First-principles data

Compound, Space group, Theory, Colour CIELAB (L*), Colour CIELAB (a*), Colour CIELAB (b*), Colour CIELAB (C*)
Au4PtIr3La8, R-3m, r2SCAN meta-GGA, 78, 13, 24, 27
Au3AgBa3, Imm2, r2SCAN meta-GGA, 75, -2, 5, 6